Rh2Si (space group Pnma) was studied in DFT-PBEsol (remark: not checked against measurements), where its Schottky defect formation energy per formula unit (defects far apart) equals 4.77 eV, its antisite pair formation energy (defects far apart) equals 4.15 eV, its Rh Frenkel pair formation energy (defects far apart) equals 5.85 eV and its Si Frenkel pair formation energy (defects far apart) equals 5.74 eV.
Within RPBE, Al3Hf (space group I4/mmm) (D0_22 structure) (remark: not checked against measurements) is found to have a Schottky defect formation energy per formula unit (defects far apart) of 7.63 eV, an antisite pair formation energy (defects far apart) of 2.93 eV, a Al Frenkel pair formation energy (defects far apart) of 2.92 eV and a Hf Frenkel pair formation energy (defects far apart) of 5.31 eV.
ScSi (space group Cmcm) was studied in RPBE (remark: not checked against measurements), where its Schottky defect formation energy per formula unit (defects far apart) equals 3.88 eV, its antisite pair formation energy (defects far apart) equals 6.56 eV, its Sc Frenkel pair formation energy (defects far apart) equals 7.52 eV and its Si Frenkel pair formation energy (defects far apart) equals 4.98 eV.
OsSi (space group Pm-3m) was studied in DFT-PBEsol (remark: not checked against measurements; uses lower magnetic states in which it wasn't relaxed), where its Schottky defect formation energy per formula unit (defects far apart) equals 2.38 eV, its antisite pair formation energy (defects far apart) equals 6.90 eV, its Os Frenkel pair formation energy (defects far apart) equals 9.79 eV and its Si Frenkel pair formation energy (defects far apart) equals 7.93 eV.
Al3Ta (space group I4/mmm) (D0_22 structure) was studied in DFT-PBEsol (remark: not checked against measurements), where its Schottky defect formation energy per formula unit (defects far apart) equals 6.08 eV, its antisite pair formation energy (defects far apart) equals 3.52 eV, its Al Frenkel pair formation energy (defects far apart) equals 5.68 eV and its Ta Frenkel pair formation energy (defects far apart) equals 8.09 eV.
Within RPBE, Zr3Al (space group Pm-3m) (remark: not checked against measurements) is found to have a Schottky defect formation energy per formula unit (defects far apart) of 8.03 eV, an antisite pair formation energy (defects far apart) of 1.58 eV and a Al Frenkel pair formation energy (defects far apart) of 5.83 eV.
Within RPBE, Mo3Al (space group Pm-3n) (remark: not checked against measurements) is found to have a Schottky defect formation energy per formula unit (defects far apart) of 11.79 eV, an antisite pair formation energy (defects far apart) of 2.48 eV, a Mo Frenkel pair formation energy (defects far apart) of 10.07 eV and a Al Frenkel pair formation energy (defects far apart) of 9.51 eV.
W5Si3 (space group I4/mcm) was studied in DFT-PBEsol (remark: not checked against measurements), where its Schottky defect formation energy per formula unit (defects far apart) equals 5.56 eV, its antisite pair formation energy (defects far apart) equals 2.09 eV, its W Frenkel pair formation energy (defects far apart) equals 6.49 eV and its Si Frenkel pair formation energy (defects far apart) equals 6.10 eV.